DFT results

## CoAu5In2Bi2 [P3m1]
PBEsol results
remark: doubtful
electronic DOS in a window of about ±0.2 eV centered on the Fermi energy: 0.477 states/eV per atom

## Hf2ZrSe4Te2 [No. 8], at 8 GPa
r2SCAN+D3(BJ) results
a: 19.13 angstrom
b-axis lattice constant: 3.670 angstrom
unit-cell parameter c: 5.931 angstrom
calculated density: 8.128 g/cm3
average distance from each atom to its closest neighbor: 2.656 angstrom
shortest Te–neighbor distance in the first coordination shell: 2.800 angstrom